Simulation summary

KBaV2O6 (Fm-3m, cubic) by HSE -> density of states within about 0.2 eV of the Fermi level 0.180 states/eV per atom, shear modulus (Hill average) 132.7 GPa, Young's modulus (Hill average) 327.1 GPa, elastic constant C11 352.5 GPa, elastic constant C12 129.2 GPa, elastic constant C44 149.0 GPa
Mo5Ru3 (Cmmm), on the lattice of Ta5Ru3 by HSE -> density of states within about 0.2 eV of the Fermi level 0.725 states/eV per atom